First-principles data

compound  symmetry  case  method  remark  result
the aqueous cleavage of the Sn-O bond of Sn(CH3)(OH)2-OSn(OH)2CH3 (a cluster model of a tin-oxo resist) by H2O2 (keeping its O-O bond)  -  3 further explicit waters, etchant at 1 mol/L, a path on which the metal first binds the new group  LC-ωPBE-D3(BJ)/SMD//B3LYP-D4  this method missed its lab check; the change with temperature is unreliable; the metal has fewer neighbors than in many solids, so may react far more easily than its film; the metal may hold too few waters; ωB97M-V's barriers on metals are below measured ones; forms with a further bridge, which can be much lower, were left out  log10(k_Eyring/s⁻¹) per bond at 80 °C with 1 mol/L etchant 8.1
OH-terminated SiO2(101) (α-cristobalite, single silanols, 4.9 OH nm⁻²)  -  etch step (*CH2)SiF2(CH3) + HCl(g) → *CH3 + SiClF2(CH3)(g) (HCl breaking the last Si-C back bond), computational cell spanning 1.63 nm² in the surface plane  HSE06-D3(BJ)//r2SCAN+rVV10 with a CCSD(T) cluster correction  r2SCAN+rVV10 missed its lab check on barriers  activation barrier relative to the adsorbed reactants 2.06 eV; barrier height relative to the separated reactants 1.61 eV; reverse activation energy relative to the adsorbed products 2.61 eV
amorphous Al2O3 film surface with an areal OH density of 7.2/nm²  -  reaction HfCp2Me2 → Hf(C5H5)2Me* + Me* (HfCp2Me2 = bis(cyclopentadienyl)dimethylhafnium), cell footprint 1.11 nm²  rev-vdW-DF2//r2SCAN+rVV10  r2SCAN+rVV10 missed its lab check on barriers; one patch of a glass that a learned potential made; other bonds change too; the slab has a lower form  TS energy relative to separated reactants 0.39 eV
the second intermediate in the aqueous cleavage of the Sn-O bond of Sn(CH3)(OH)2-OSn(OH)2CH3 (a cluster model of a tin-oxo resist) by HO2⁻ (keeping its O-O bond)  -  3 further explicit waters, etchant at 1 mol/L, a path on which the metal first binds the new group; at this point: with the bond whole and a new group other than water on the metal  B3LYP-D4/C-PCM  -  Sn(central)–O(leaving) bond length 2.090 angstrom
reaction Al(C2H5)(Cp)* → Al(Cp)* + C2H5* on Al/Ni-terminated NiAl(110)  -  -  RPBE//rev-vdW-DF2  this method puts whole depositions too far uphill  reaction energy at infinite separation of the adsorbed species -0.32 eV
elementary step CH3C(CH)N* + O* → CH3C(C)N* + OH* on Mo(321)  -  -  optB88-vdW//rev-vdW-DF2  not checked against measurements  reaction energy at infinite separation of the adsorbed species 0.58 eV
one He atom on unsupported monolayer graphene containing a six-atom ring vacancy with substitutional O at its 6 edge sites  -  -  r2SCAN+rVV10  -  ZPE corr. at the pass-through TS vs. free gas 0.016 eV
gaseous V(NH2)3  -  name: triamidovanadium  binary-encounter-Bethe (BEB) theory on Hartree-Fock orbitals with an ωB97M-V threshold  not checked against measurements; Hartree-Fock's electronic state may differ from DFT's  σ_max (total electron-impact ionization) 11.5 Å²; electron energy at the peak of the ionisation cross section 79 eV
Ga on the Zn site at the 180° domain boundary on the (10-10) plane in wurtzite ZnO  -  zigzag inversion domain boundary (IDB*), charge state q = +1, one defect per 101 Å² of wall, planar wall motion  r2SCAN+rVV10  not checked against measurements; uncorrected for its images' field, which can attract the wall  activation energy for the domain wall to step through the defect (easier direction) 1.416 eV; ΔE‡ of the domain-wall step through the defect, harder direction 1.556 eV; overall activation energy for the domain wall to cross the defect, easier direction 1.588 eV; Ea for domain-wall motion past the defect (overall, hard direction) 1.606 eV
H-free amorphous silicon oxycarbide with 9 at.% C (Si42C10O64 model)  -  reaction Si-O + H2 → Si-H + H-O of one molecule with one Si-O bond, at the top of the barrier, for one 1.67 Å bond picked for a low TS, first shell of attacked Si: 4 O, of leaving O: 2 Si, angle at that O: 158°  r2SCAN+rVV10  the glass is a bond-switching model  imaginary vibrational frequency with the remaining glass atoms frozen 920 1/cm; interatomic distance from the attacked Si center to the leaving-group O 2.04 angstrom; internuclear distance r between the target silicon and the molecule's hydrogen atom that attacks it 1.69 angstrom; H···H distance (attacking atom of the molecule to transferred atom) 0.92 angstrom; interatomic distance between the departing O and the migrating H 1.33 angstrom
cubic elemental rhodium  Fm-3m  self-supporting film (orientation (110), thickness 0.94 nm), 7-layer slab at 300 K, current in the [001] direction  PBEsol + non-self-consistent spin-orbit coupling on rescaled r2SCAN geometries  not checked against measurements; functionals differ widely on its moments  Sharvin conductance per width GSh/W at a Fermi-level offset of -0.2 eV 16.2 G₀/nm; Sharvin conductance per width GSh/W at a Fermi-level offset of -0.1 eV 17.7 G₀/nm; Sharvin conductance per width GSh/W at a Fermi-level offset of +0.1 eV 17.1 G₀/nm; Sharvin conductance per width GSh/W at a Fermi-level offset of +0.2 eV 16.4 G₀/nm
the gas-phase reaction As(NiPr2)3 → As(NHiPr)(NiPr2)2 + propene  -  -  PBE0-D3(BJ)  not checked against measurements  single-step barrier height in enthalpy at 298 K 256.7 kJ/mol; single-step entropy of activation, ΔS‡, at 298 K and 1 bar 6 J/(mol K)
gas-phase formation of SiH2ClNHC(CH3)3 and HCl from SiH2Cl2 and (CH3)3CNH2 by protonolysis  -  -  transition-state theory with Eckart tunneling on PBE0-D3(BJ)//ωB97X-D3(BJ)  the same calculation in ωB97M-V missed its lab check on rates  log₁₀ of the rate coefficient in cm³ molecule⁻¹ s⁻¹ at 100 °C in the high-pressure limit -16.2; log₁₀ of the rate coefficient in cm³ molecule⁻¹ s⁻¹ at 200 °C in the high-pressure limit -16.0; log₁₀ of the rate coefficient in cm³ molecule⁻¹ s⁻¹ at 300 °C in the high-pressure limit -15.8; log₁₀ of the rate coefficient in cm³ molecule⁻¹ s⁻¹ at 400 °C in the high-pressure limit -15.7
180° polarization domain wall on (21-30) in wurtzite-structure ZnS  -  IDB* domain wall, kink-to-kink distance 2½ cells, elementary step carried by the kinks already present  r2SCAN+rVV10  -  average bond length of Zn in the domain interior 2.326 angstrom; mean Zn bond length at the domain wall 2.324 angstrom; mean bond length lav of Zn at the top of the barrier to domain-wall motion 2.319 angstrom
zinc-blende Ge0.5Si0.5  -  Ta dopant on a Si site, ordered structure, charge state +1, off-center Ta resembling an interstitial–vacancy pair, free-carrier scattering neglected, defect concentration 1 × 10²⁰ cm⁻³  r2SCAN + T-matrix and Boltzmann transport  this method missed its lab check on dopants that give free carriers; the real, disordered material conducts heat much less well  loss of lattice thermal conductivity (LTC) at room temperature 78 %; 300 K thermal resistivity rise due to defects 28 m K/kW
vertical heterostructure of one HfSe2 monolayer on one polar α-In2Se3-type In2S3 monolayer  -  1×1 HfSe2 overlayer on the sixfold side of a 1×1 polar layer strained to match it, polarization directed away from the overlayer  optB86b-vdW  not checked against measurements; rough, as the gap is nearly or fully closed  Ev(HfSe2) − Ev(polar layer) 1.202 eV; HfSe2 VB edge position relative to E_vac below the polar layer -4.258 eV; conduction band offset ΔEc (HfSe2 minus polar layer) 0.389 eV; energy of the HfSe2 conduction band bottom minus the vacuum energy under the polar layer -3.812 eV